Simulation summary

formula & space group & system & functional & remark & result \\
\hline
tetragonal Zr3GeO8 & I-42m, #121 & Cr_Ge, 1 in every 4 substituted & r2SCAN+rVV10 & - & cell spin magnetic moment 2 μ_B; maximum atom-resolved spin moment 1.655 μ_B \\
rhombohedral ordered In0.25Ga0.75As0.25Sb0.75 & R3m, #160 & neutral In_Sb (next to 3 Ga and 1 In), 32-atom simulation cell, with respect to the elemental phases & HSE06 & doubtful: it includes the strain energy of another functional's geometry & formation enthalpy 1.73 eV \\
(100) monoclinic Pt2Ni5 surface & C2/m, #12 & 7.9 Å thick film & HSE06 & doubtful: it includes the strain energy of another functional's geometry & specific surface energy 1.88 J/m2 \\
PtPd5GeSi2 & Amm2 & (010) surface, 11.2 Å film & v2-sregTM & - & work function 4.66 eV \\
monoclinic N2S3Cl2 & P21, #4 & - & HSE06+D3 & - & unit-cell edge length a 5.467 Å; b 8.831 Å; length of lattice vector c 6.559 Å; ρ_calc 2.086 g/cc; average nearest-neighbor distance 1.804 Å; lattice parameter β (conventional cell) 101.3 ° \\
(11-20) rhombohedral Ba2AuP surface & R-3m, #166 & 18.5 Å thick film & GGA-PBEsol & - & specific surface energy 0.61 J/m2 \\
tetragonal YPt2Cu2 & I4/mmm, #139 & neutral V_Pt, 25-atom simulation cell, with respect to the elemental phases & PET-OMAD-S (machine-learned potential) & - & formation enthalpy 1.59 eV \\
La3RuSn & - & (010)-oriented film, ~7 Å thick, indexed on the ordered crystal's axes, outermost La replaced by Lu & PBEsol+SOC & - & work function 3.08 eV \\
cubic Ti6AlGaC & F-43m, #216 & - & GGA-PBEsol & - & ρ_calc 4.892 g/cc; average nearest-neighbor distance 2.254 Å; unit-cell edge length a 8.131 Å; mean separation ⟨d⟩ between gallium and its 12 closest neighbors 2.875 Å; mean separation ⟨d⟩ between aluminum and its 12 closest neighbors 2.875 Å \\
monoclinic Ca4LaY3Ir4Zn4 & C2, #5 & - & GGA-PBEsol & - & average volume per atom 22.5 Å3/atom \\
(001) triclinic Pt2Au2Cu3 surface & P-1, #2 & 12.3 Å thick film & HSE06 & - & theoretical energy band gap 0.00 eV \\
orthorhombic TiRe3Pd10Cu2 & Pmmm, #47 & - & r²SCAN & - & theoretical energy band gap 0.00 eV \\
Ba3MgAg2 & P4/mmm & - & rev-vdW-DF2 & - & density of electronic states g(E) within roughly 0.4 eV on either side of the Fermi level 0.912 states/eV per atom \\
(100) tetragonal TaGa2Al surface & I4/mmm, #139 & 15.2 Å thick film & HSE03 & - & density of electronic states g(E) within roughly 0.2 eV on either side of the Fermi level 0.286 states/eV per atom \\
tetragonal Mg2YPd5 & I4/mmm, #139 & - & rev-vdW-DF2 & - & density of electronic states g(E) within roughly 0.4 eV on either side of the Fermi level 0.337 states/eV per atom \\
tetragonal Nb2VPd9 & P4/mmm, #123 & Mo_Nb, 1 in every 4 substituted & GGA-PBEsol & - & density of electronic states g(E) within roughly 0.4 eV on either side of the Fermi level 0.904 states/eV per atom; near-EF spin polarization 52.46 %; cell spin magnetic moment 7.343 μ_B; maximum atom-resolved spin moment 2.052 μ_B \\
tetragonal SrCaSb & I4/mmm, #139 & Sn_Sb, 1 in every 10 substituted & r2SCAN+rVV10 & - & cell spin magnetic moment 1 μ_B; maximum atom-resolved spin moment 0.030 μ_B \\
(110) tetragonal Ag8Ga surface & I4/mmm, #139 & 12.1 Å thick film & HSE06 & doubtful: it includes the strain energy of another functional's geometry & specific surface energy 0.90 J/m2 \\
(001) orthorhombic Ti2BN surface & Cmcm, #63 & 9.0 Å thick film & TASK & - & work function 2.61 eV \\
(100) tetragonal Sr2NbO4 surface & I4/mmm, #139 & 10.0 Å thick film & HSEsol & - & theoretical energy band gap 0.00 eV \\
tetragonal Ca3Cu2 & P4/mbm, #127 & Pt_Cu, 1 in every 12 substituted & PET-MAD-S 1.6 (machine-learned potential) & - & ΔE_sub -2.29 eV \\
(110) tetragonal Co2PdAl3 surface & P4/mmm, #123 & 7.9 Å thick film & PBEsol+DMFT & - & maximum PM-phase persistent d-shell moment 0.521 μ_B; largest unscreened (instantaneous) d-shell local moment 1.421 μ_B; quasiparticle mass enhancement 1.625 \\
B5P2AsSb2 & C2 & (100) surface, 15.3 Å film & r²SCAN & - & average nearest-neighbor distance 2.040 Å; z_max − z_min of the slab's atomic positions 15.09 Å; minimum atomic pair distance r_min 1.864 Å \\
(101) tetragonal LaY2Sc2 surface & P4/mbm, #127 & 11.5 Å thick film & AM05 & doubtful: it includes the strain energy of another functional's geometry & specific surface energy 1.22 J/m2 \\